Q: What does r2SCAN meta-GGA give for an In atom (neighbours O at 2.10, 2.13, 2.15 and 2.17 Å; nearest metal Zn at 3.15 Å; 1.93 Å from the defect) with the most spin in its sphere at an O vacancy (charge +1; the missing O was bonded to 2 In, 1 Ga and 1 Zn; nearest metals In at 1.9 Å, Zn at 2.3 Å, In at 2.8 Å, Ga at 3.3 Å and Ga at 3.4 Å) in amorphous phase of InGaZnO4 (270 K/ps quench) (remark: a learned potential made the glass; it may ionize in a larger cell; this form is never the stable one in HSE06)?
A: The integrated s spin density within the atom's PAW sphere is 0.143 electrons, the p-orbital spin population in the atom's PAW sphere is 0.076 electrons and the on-site d spin population (PAW sphere) is 0.004 electrons.